Calculated properties

crystal & symmetry & case & functional & remark & result \\
\hline
gas-phase reaction HfCp2Cl2 + B(OH)(OSiH3)2 → Hf(OB(OSiH3)2)Cp2Cl + HCl & - & second reactant: a molecular model of boron's hydroxyl; surface modeled: silica & ωB97M-V//ωB97X-D3(BJ) & - & transmission coefficient κ (Eckart tunneling, highest TS, 100 °C) 1; transmission coefficient κ (Eckart tunneling, highest TS, 200 °C) 1; transmission coefficient κ (Eckart tunneling, highest TS, 300 °C) 1; transmission coefficient κ (Eckart tunneling, highest TS, 400 °C) 1 \\
an isolated pair of neutral B and Cs atoms & - & lowest electronic state found, spin-unrestricted & scalar-relativistic r2SCAN & the basis may hold a barely bound electron too tightly & twice the total spin projection (2S_z) at 0.15 Å 0.00; twice the total spin projection (2S_z) at 0.45 Å 2 \\
polar orthorhombic (Pca21) ZrO2 with Al on 6.25% of the cation sites and compensating vacancies on 1.56% of the O sites & - & (001) film at -2% biaxial strain, one quasi-random Zr30Al2O63 cell, uniform polarization reversal with oxygen crossing the cation planes, through Pbcm & HSE06 on r2SCAN+rVV10 geometries & not checked against measurements & ferroelectric switching energy barrier 143.5 meV per formula unit \\
non-crystalline SiO$_2$ with 4.1 surface OH groups per square nanometer & - & reaction O-H* + Hf(MeCp)2Me(OMe) → O-Hf(MeCp)2Me* + MeOH (Hf(MeCp)2Me(OMe) = methoxo(methyl)bis(methylcyclopentadienyl)hafnium), 1.45 nm² cell & optB88-vdW//r2SCAN+rVV10 & not checked against measurements; one patch of a glass that a learned potential made; the reference surface relaxed to a lower form; the slab has a lower form & adsorbed-product state energy with respect to the isolated reactants -1.46 eV; ΔE, separated reactants → separated products -1.33 eV; product desorption energy 0.12 eV \\
Nb1 Si2 & No. 180 & Pt incorporated on the Nb sublattice (PtNb) & PBEsol & not checked against measurements & E$_f$ − E$_f$,min for Pt sites, Nb-rich limit bounded by zero native defect formation energy 2.93 eV; E$_f$ − E$_f$,min for Pt sites, Si-rich limit bounded by zero native defect formation energy 0.00 eV; relative formation energy of Pt (most stable site = 0) at chemical potentials midway between the two limits 0.00 eV \\
the reaction AlI2* → AlI* + I* on Al/Sc-terminated Al3Sc(111) & - & - & harmonic transition-state theory on rev-vdW-DF2 & this method missed its lab check on barriers & log10 of the forward rate constant in s⁻¹ at 200 °C 11.6; log10 of the forward rate constant in s⁻¹ at 300 °C 11.7; log10 of the forward rate constant in s⁻¹ at 400 °C 11.8; log10(k$_{rev}$/s⁻¹) at 300 °C, per site at unit coverages 10.3 \\
M-phase (P21/c) ZrO$_2$ (111) film with 5 layers of metal ions and vacuum on both sides & - & in-plane lattice relaxed, with areas as cut, bare & LDA on r2SCAN+rVV10 geometries & not checked against measurements & surface energy γ (mean of both faces) 1.4 J m⁻²; E − E(bulk monoclinic P21/c) 434.7 meV per cation; absolute value of the vacuum-level discontinuity across the film 0.00 eV \\
H_i near the Al$_2$O$_3$/GaN(0001) interface & - & 5.1 Å into the amorphous Al2O3 from interface 1, the Ga face, (0001), of GaN against Al2O3, bonded to 1 O at charge +1, bonded to 1 Al at charge -1 & HSE06 & one site in one model; includes a wider rearrangement of the stack; this method missed its lab check; includes rebonding & ΔQ (+1/-1) 10.4 amu^½ Å \\
Cl-terminated Si(001)-(2×1) under −1.5% in-plane strain & - & reaction H2(g) + Cl* → H* + HCl(g) (exchange with a surface group; the two bonds swap partners) at a surface Si atom, 2.29 nm² cell & r2SCAN+rVV10 & not checked against measurements & energy barrier measured from the adsorbed state 2.05 eV; E$_{TS}$ relative to separated reactants 2.02 eV; reverse reaction barrier relative to the adsorbed product state 1.40 eV \\
gas-phase reaction AsH2(NHtBu) → AsH + tBuNH2 & - & - & r2SCAN-D4//PBE0-D3(BJ) & not checked against measurements; the products need a change of spin & one-step enthalpic barrier at 298 K 169.5 kJ/mol \\
Fe + Ga system (two neutral atoms in free space) & - & lowest electronic state found & scalar-relativistic r2SCAN & - & energy of the second-lowest electron configuration found relative to the lowest at r = 2.2 Å 0.33 eV \\
adlayer of atomic Mo on Mo/Si-terminated tetragonal MoSi2(110) & - & 1.25 nm² cell & RPBE//rev-vdW-DF2 & not checked against measurements & mean formation energy per adsorbate at 0.8 per nm², against Mo(s) 1.81 eV; mean formation energy per adsorbate at 16.8 per nm², against Mo(s) 0.66 eV \\
Mg + Te system (two neutral atoms in free space) & - & lowest electronic state found & scalar-relativistic r2SCAN & - & HOMO eigenvalue at an interatomic distance of 1.2 Å -6.15 eV; HOMO eigenvalue at an interatomic distance of 1.3 Å -6.12 eV; HOMO eigenvalue at an interatomic distance of 1.4 Å -6.12 eV; HOMO eigenvalue at an interatomic distance of 1.5 Å -6.15 eV; HOMO eigenvalue at an interatomic distance of 1.6 Å -6.22 eV; HOMO eigenvalue at an interatomic distance of 1.8 Å -5.73 eV \\
Ru & No. 194 & freestanding NW (wire axis ∥ [0001], D = 1.22 nm), 37 atoms per repeat & r2SCAN & magnetic here, unlike the bulk, perhaps spuriously; functionals differ widely on its moments & density of states at the Fermi level 1.12 states/(eV atom) \\
gas-phase ion-pair formation e⁻ + AlMe2(OSiH3) → AlMe2⁺ + SiH3O⁻ + e⁻ & - & - & PBE0-D3(BJ)//ωB97X-D3(BJ) & not checked against measurements & minimum energy thermochemically required for the reaction at 0 K 8.77 eV \\
gas-phase dissociation GaMe(OMe)2⁺ (rearranged) → Ga(OMe)2⁺ + CH3 & - & - & ωB97M-V//ωB97X-D3(BJ) & not checked against measurements & D(0 K) 2.13 eV \\
initially clean anatase TiO$_2$(101) after adsorption of 5.2 HCl/nm² & - & 1.16 nm² cell & r2SCAN+rVV10 & - & pre-modification mean Bader charge of surface Ti that becomes bonded to 1 added Cl 2.30 e; avg. Bader partial charge, surface Ti carrying 1 added Cl, after modification 2.33 e; initial mean bond distance to back-bonded O neighbours, intact bonds, for surface Ti that takes up 1 added Cl 1.912 Å; mean bond distance from surface Ti carrying 1 added Cl to its back-bonded O neighbours, intact bonds, after modification 1.963 Å \\
SiH$_4$* + Cl* → SiH$_3$* + HCl* on Rh(111) predosed to 4.0 Cl per nm² & - & 1.01 nm² cell & optB88-vdW//rev-vdW-DF2 & not checked against measurements; an adsorbed state may be short-lived; it may split as it lands & ΔE$_{rxn}$ (species adsorbed separately) -0.53 eV \\
orthorhombic Pca2₁ HfO$_2$ & - & clamped to the polar phase's (001) plane at +2% biaxial strain, in its own lowest orientation & PBEsol & not checked against measurements & energy above the polar Pca2_1 film -11.8 meV per formula unit \\
O substituting for one Ta atom at a depth of 2.2 Å in Ta(110) & - & O relaxes off the site & r2SCAN+rVV10 on rescaled rev-vdW-DF2 geometries & the same calculation in rev-vdW-DF2 missed its lab check on pure metals & reaction energy for substituting O for Ta, consuming H$_2$O(g) and releasing H$_2$(g) and Ta(s) 0.42 eV; impurity segregation energy, E(this site) − E(same site type 4.6 Å deep) 0.07 eV \\
splitting of a free SiHBrI molecule into neutral SiHI and Br fragments & - & - & PBE0-D3(BJ)//ωB97X-D3(BJ) & not checked against measurements & bond cleavage energy at 0 K 2.84 eV \\
polar orthorhombic (Pca21) Hf$_{0.5}$Zr$_{0.5}$O$_2$ with Y on 6.25% of the cation sites and F on 3.12% of the anion sites & - & stress-free, one quasi-random Hf15Zr15Y2O62F2 cell, single domain, axis 1 the long one and 3 along the polarization as counted from fluorite & PBEsol & not checked against measurements & C$_{44}$ 84 GPa; C$_{55}$ 84 GPa; C$_{66}$ 119 GPa \\
WC & P-6m2 & free-standing 1.17 nm thick (11-20) film, 8 atomic layers & r2SCAN & magnetic here, unlike the bulk, perhaps spuriously & relaxed interlayer spacing d_1,2 (layers numbered from the top) 1.322 Å; relaxed interlayer spacing d_2,3 (layers numbered from the top) 1.473 Å; relaxed interlayer spacing d_3,4 (layers numbered from the top) 1.452 Å \\
NH$_2$/NH-terminated β-Si$_3$N$_4$(0001) with 6.0 NH$_2$ nm⁻² and 6.0 NH nm⁻² & - & Zr atom (in C6H18N3Zr; bonded to 3 N, and to 2 N of the surface) of the adsorbed product of the step N-H* + Zr(NMe2)4 → N-Zr(NMe2)3* + HNMe2, coverage 0.67 per nm² & HSE06 ΔSCF on r2SCAN+rVV10 geometries & not checked against measurements; the product may have lower forms; less sure for a transition metal in a compound & core-level Zr 3d5/2 binding-energy shift (relative to Zr bonded to 4 N in gaseous Zr(NMe2)4) -1.04 eV \\